Computed values

We ran r2SCAN+U+rVV10 on Cs2MnPdCl6 in P4/mmm and found that its average volume per atom is 25.6 Å3/atom.
We ran r2SCAN+rVV10 on RbCaSb in P63/mmc and found that its formation enthalpy is -0.87 eV/atom.
We ran r2SCAN+U on Ba3Mn5O8 in P-4 and found that its net spin moment is 0.31 μB/atom.
We ran DFT (r2SCAN) on SiNH in Pca21 and found that its average volume per atom is 11.8 Å3/atom.
When HgF2 in I41/amd is calculated with hybrid DFT (HSE06), the calculated band gap E_g is 2.82 eV.
We ran r2SCAN+U on spinel CoO2 and found that its ρ_calc is 4.91 g/cm³.
When PtTcCl6 in P-1 is calculated with r2SCAN+rVV10, the average volume per atom is 23.6 Å3/atom.
When Rb2CuAuCl6 in I4/mmm is calculated with hybrid DFT (HSE06), the calculated band gap E_g is 0.65 eV.